Simulation summary

DFT-PBEsol predicts that the band of the antisymmetric Si-O stretch of O bonded to two Si (the 3rd highest in wavenumber of 3 such; one mode per cell) on amorphous SiO2 with 2.1 OSiMe3 and 2.1 OH per nm² (1.5 nm² cell) (remark: not checked against measurements; one small patch, and a learned potential made the glass) has an infrared intensity (per cell, field normal to the surface) of 49 km/mol.
rev-vdW-DF2 predicts that the band of the rock of CH3 bonded to C (mixed with the C-C stretch of CH2 bonded to C and Si; wag of CH2 bonded to C and Si; the highest in wavenumber of 3 such; one mode per cell) at the reacting site after the step Si-H* + Si(nPr)Cl3 → Si-Si(nPr)Cl2* + HCl on 2×1-reconstructed (100) face of silicon with one hydrogen atom chemisorbed on every dimer atom (1.2 nm² cell) (remark: not checked against measurements; the product may have lower forms) has an infrared intensity (per cell, field normal to the surface) of 0.1 km/mol.